First-principles data

Within r2SCAN ΔSCF on r2SCAN+rVV10 geometries, a surface Pt atom (bonded to 9 Pt, and to O of the adsorbate; level with the adsorbate-free surface's top heavy atom; one of 2 alike) beside intact adsorbed OH on uncovered (111) face of platinum (adsorbed at a surface density of 0.94 × 10¹⁴ per cm²) is found to have an E$_B$(Pt 4f7/2) (E$_F$ = 0, calibrated to one experimental line) of 71.13 eV, a ΔBE(Pt 4f7/2) vs. the substrate peak of 0.07 eV, a Pt 4f7/2 BE shift from the substrate line (initial-state part only) of -0.01 eV and a final-state component of the Pt 4f7/2 CLS (referenced to the substrate line) of 0.08 eV.